DFT results

Task: estimate the DFT (r2SCAN) result for the phosphorus–vacancy complex (P_Si–V_Si) in α-quartz SiO2 (space group P3_221) (q = -3) (remark: such values missed their lab check; an unsure alignment).
Answer: initial-state O 1s binding-energy shift from the perfect crystal (one atom 1.0 Å from the defect's centre) -2.53 eV, initial-state O 1s binding-energy shift from the perfect crystal (one atom 2.0 Å from the defect's centre) -2.49 eV, initial-state O 1s binding-energy shift from the perfect crystal (one atom 2.4 Å from the defect's centre) -3.70 eV, initial-state O 1s binding-energy shift from the perfect crystal (one atom 2.9 Å from the defect's centre, the lower in value of 2 sorts there) -5.76 eV, initial-state O 1s binding-energy shift from the perfect crystal (one atom 2.9 Å from the defect's centre, the higher in value of 2 sorts there) -3.41 eV and initial-state O 1s binding-energy shift from the perfect crystal (one atom 3.0 Å from the defect's centre) -2.20 eV